DFT results

HISS run on GaB4P5 in R3m (remark: doubtful) finished: calculated minimum vertical band gap = 2.448 eV
HSE06 hybrid DFT run on perovskite KZnF3, at 20 GPa finished: calculated minimum vertical band gap = 9.498 eV
HSE06 hybrid DFT run on GeSi2 in I41/amd, (001)-plane biaxial strain: +1.6% finished: calculated minimum vertical band gap = 0.811 eV
HSE06 hybrid DFT run on Al4BNP4 in R3m finished: calculated minimum vertical band gap = 1.242 eV